r2SCAN predicts that NbSiSb (I4/mmm) has a density of 7.30 g/cm^3, a formation energy with respect to competing phases of 197 meV per atom, a crystal binding energy relative to isolated atoms of 4.81 eV/atom and a Fermi-level density of states of 0.46 per eV per atom.
r2SCAN gives Mg15Os6Sb2H36 (P-3m1) a density of 5.19 g/cm^3, a formation energy with respect to competing phases of 3 meV per atom and a crystal binding energy relative to isolated atoms of 3.18 eV/atom.
r2SCAN+rVV10 predicts that La2SnSb3 (P-4m2) has a density of 6.97 g/cm^3, a formation energy with respect to competing phases of 133 meV per atom, a crystal binding energy relative to isolated atoms of 4.28 eV/atom and a Fermi-level density of states of 0.69 per eV per atom.
r2SCAN gives double perovskite Sr2AlTaO6 (Fm-3m) a density of 6.74 g/cm^3, a formation energy with respect to competing phases of -55 meV per atom and a crystal binding energy relative to isolated atoms of 6.59 eV/atom.